Calculated properties

| formula | case | functional | remark | result |
|---|---|---|---|---|
| Ga2AsP(110) covered by Hf | - | r²SCAN with HSE06 band edges | this method failed a lab check: a barrier's change between two contacts on one III–V crystal; this method failed a lab check: a barrier's change between two nitrides or other such compounds on Si or Ge | Φ_Bn 0.98 eV; Φ_Bp 0.83 eV |
| AlInP2(112) [zincblende (110)] on top of ZnSnP2(110), coincidence cell 2 | - | r²SCAN+rVV10 | not checked against measurements | valence band step from ZnSnP2 to AlInP2 -0.30 eV; conduction band step from ZnSnP2 to AlInP2 0.21 eV |
| InAs(111)A on top of Cs2O(0001) | - | r²SCAN+rVV10 with HSE06 band edges | - | valence band step from Cs2O to InAs -0.39 eV; conduction band step from Cs2O to InAs -2.36 eV |
| Na(110)/GaAs(110) stack | - | r²SCAN+rVV10 | this method failed a lab check: work of separation | W_sep 1.07 J/m2 |
| ZnSnP2(110)/InP(110) stack | - | r²SCAN+rVV10 | - | W_sep 1.73 J/m2; smallest atom-to-atom distance between the two slabs 2.36 Å; interface dipole potential step 0.14 eV |
| LaSn3 on InAs(001) | - | r²SCAN with HSE06 band edges | this method failed its lab check | Φ_Bn -0.83 eV; Φ_Bp 1.08 eV |
| crystalline NbWC2 electrode on a-HfSiO4 | - | r²SCAN | a learned potential made the glass | electrode work function (WF) after interface cleavage 3.908 eV; work of adhesion W_ad for rigid separation 1.245 J/m2 |
| LaFeO3(100)/Ga2AsP(112) [zincblende (110)] stack | - | r²SCAN+rVV10 | - | W_sep 1.41 J/m2; shortest nearest-neighbour distance across the interface 1.95 Å; interface dipole barrier -1.51 eV |
| AgSr on amorphous Al2O3 | - | r²SCAN | a learned potential made the glass; this method failed a lab check: effective work function on HfO₂ | effective work function of the metal on the dielectric 3.316 eV |
| PtSTe/HfSSe bilayer | - | HSE06 with r²SCAN's spin-orbit shift | - | calculated energy gap of HfSSe 1.411 eV; calculated energy gap of PtSTe 1.230 eV |
| WC(10-10)/Bi(01-12) stack | - | r²SCAN+rVV10 | - | W_sep 1.60 J/m2; shortest nearest-neighbour distance across the interface 2.29 Å; Φ(WC) − Φ(Bi) 1.28 eV |
| crystalline Mo3AlC4 electrode on a-Al2O3, interfacial oxygen 7 nm⁻² | - | r²SCAN with HSE06 band edges | a learned potential made the glass; doubtful | Φ_Bp 3.845 eV |
| ZnO(0001) covered by Pd5In3 | - | r²SCAN with HSE06 band edges | this method failed its lab check | Φ_Bn 0.15 eV; Φ_Bp 2.35 eV |
| I-42d ZnSnP2(100) on P-4m2 InGaAs2(001) [zincblende (100)] | - | HSE | not checked against measurements | valence band step from InGaAs2 to ZnSnP2 -0.29 eV; conduction band step from InGaAs2 to ZnSnP2 0.85 eV |
| Ti2AlN(10-10) on a GaSb(110) substrate | - | r²SCAN+rVV10 with HSE06 band edges | this method failed a lab check: a barrier's change between two metals on one substrate | Φ_Bn 0.51 eV; Φ_Bp 0.11 eV |
| Sc3Hf electrode on a-HfSiO4 | - | r²SCAN | a learned potential made the glass; this method failed a lab check: effective work function on HfO₂ | effective work function of the metal on the dielectric 3.710 eV |
| Cmcm SnSe(010) on I-42d CuAlTe2(001) | - | r²SCAN+rVV10 | - | W_sep 0.21 J/m2; shortest nearest-neighbour distance across the interface 3.67 Å; interface dipole barrier -0.31 eV |
| BiNi on amorphous HfO2 | - | r²SCAN | a learned potential made the glass; this method failed a lab check: effective work function on HfO₂ | effective work function of the metal on the dielectric 4.294 eV |
| CuGaSe2(110) on top of LaGaO3(100) | - | r²SCAN+rVV10 with HSE06 band edges | - | valence band step from LaGaO3 to CuGaSe2 3.23 eV; conduction band step from LaGaO3 to CuGaSe2 -0.91 eV |
| Ni3P(110)/InGaSb2(100) [zincblende (110)] stack | - | r²SCAN+rVV10 | - | shortest nearest-neighbour distance across the interface 2.43 Å; interface dipole barrier 0.46 eV |
| La_Ti substitutional defect at the C54 TiSi2(111)/Si(001) interface | 2D concentration of 0.56×10¹⁴ atoms per cm² | r²SCAN | an idealized interface; this method failed its lab check | impurity segregation energy at the interface with respect to bulk TiSi2 (C54) -4.09 eV; n-type SBH modulation by the interfacial dopant, relative to the undoped contact -0.04 eV |
| PbSnO3/Sr0.5Pb0.5SnO3 on Sr0.5Pb0.5SnO3(001) | - | a dielectric-dependent hybrid+SOC | this method failed a lab check: barrier for electrons | conduction band step from PbSnO3 to Sr0.5Pb0.5SnO3 0.140 eV |
| Si0.5625Ge0.4375/Ge on Si0.5Ge0.5(001) | - | HSE06+SOC | - | conduction band step from Si0.5625Ge0.4375 to Ge 0.291 eV; valence band step from Ge to Si0.5625Ge0.4375 -0.565 eV; calculated energy gap of Si0.5625Ge0.4375 0.955 eV; calculated energy gap of Ge 0.681 eV |
| monolayer MoSi2N4 on Au(100) | - | r²SCAN+rVV10 with HSE06 band edges | this method failed a lab check: a barrier's change between two contacts, against spectra | Φ_Bn 0.88 eV; Φ_Bp 1.497 eV |